Computed values

Task: estimate the result of a mean-field microkinetic model on r2SCAN+rVV10//rev-vdW-DF2 (worse than guessing on published processes) for thermal ALD of W on W(110) from W(CH3)6, then N2H4 (doses: 10 Pa for 2 s then 100 Pa for 10 s, with 5 s purges) (remark: this model missed its lab check; the model has no sink for the precursor's carbon, so any that stays limits growth; saturation is unsure, as dense layers rebuild the surface; no growth of W, with solid C favoured; that may be false, as this functional puts deposition too far uphill).
Answer: net W growth per cycle at 100 °C 0.00 atoms/nm², net W growth per cycle at 200 °C 0.00 atoms/nm² and net W growth per cycle at 300 °C 0.00 atoms/nm²